DFT results

Within r²SCAN, Sm2Zn6Ge3 (P-62m) is found to have a colour CIELAB (L*) of 82, a colour CIELAB (a*) of -1, a colour CIELAB (b*) of -1 and a colour CIELAB (C*) of 2.

Within r²SCAN, tetragonal InMn2Ti3 (#123) is found to have a colour CIELAB (L*) of 82, a colour CIELAB (a*) of -1, a colour CIELAB (b*) of -1 and a colour CIELAB (C*) of 2.

Nb3AsS3 (P63/m) was studied in r²SCAN, where its colour CIELAB (L*) equals 71, its colour CIELAB (a*) equals -1, its colour CIELAB (b*) equals 4 and its colour CIELAB (C*) equals 4.

Within r²SCAN, tetragonal Rh2Co (#129) is found to have a colour CIELAB (L*) of 90, a colour CIELAB (a*) of 0.00, a colour CIELAB (b*) of 3 and a colour CIELAB (C*) of 3.